Computed values

Ce-doped monoclinic Hf₀.₅Zr₀.₅O₂ (P21/c) with 6.25% of cation sites substituted (epitaxial constraint: polar phase (111), biaxial strain +2%, orientation of lowest energy for this phase, 1 SQS, Hf₁₅Zr₁₅Ce₂O₆₄) was studied in r²SCAN (remark: not checked against measurements), where its shortest edge of the pseudocubic cell equals 4.998 Å, its middle edge of the pseudocubic cell equals 5.155 Å and its longest edge of the pseudocubic cell equals 5.353 Å.